[r²SCAN] InGaZnO4 (amorphous, low density, 5.53 g/cm³), O atom (bonded to 3 In and 1 Zn; 2.91 Å from the defect) at an O vacancy holding one H (charge +1; as H on metal; the missing O was bonded to 2 In and 1 Zn; nearest metals In at 2.1 Å, In at 2.1 Å, Zn at 2.7 Å, Zn at 3.6 Å and Zn at 3.6 Å) (remark: not checked against measurements; a learned potential made the glass; without the cell's charged background, about 0.2 eV higher per unit of positive charge; with the core hole its sign may differ): initial-state O 1s binding-energy shift (relative to its element's mean in the defect-free film) = -0.08 eV, initial-state O 1s binding-energy shift (relative to the same atom without the defect) = 0.12 eV